{"formula": "amorphous InGaZnO4 with a surface OH density of 6.9 nm⁻²", "case": "N atom (in C12H33N4Zr; bonded to 2 C and Zr; one of 2 alike) of reacted Zr(NEtMe)4 (turned into C12H33N4Zr (with H from the slab, on Ga and O)), coverage = 0.43/nm2", "xc": "r²SCAN ΔSCF on r²SCAN+rVV10 geometries", "remark": "not checked against measurements; one small patch, and a learned potential made the glass; the surface is metastable, as it has a lower form; other products may be lower", "N 1s binding energy shift relative to N bonded to 2 C and Zr in gas-phase TEMAZ [eV]": -0.81, "initial-state part of the N 1s shift (relative to N bonded to 2 C and Zr in gaseous Zr(NEtMe)4) [eV]": 0.00, "final-state (screening) part of the N 1s shift (relative to N bonded to 2 C and Zr in gaseous Zr(NEtMe)4) [eV]": -0.81}
{"formula": "ClF3 on hydroxylated bixbyite In2O3(111) with 3.4 bridging OH per nm²", "case": "coverage 0.56 per nm², reacted: split into OFCl (with O from the surface, unbound) and 2 × F (on In), 2 Cl-F bonds opened", "xc": "RPBE-D3//r²SCAN+rVV10", "remark": "not checked against measurements; other products may be lower", "adsorption energy with surface reaction, referenced to the gas-phase molecule (exothermic negative) [eV]": -2.47}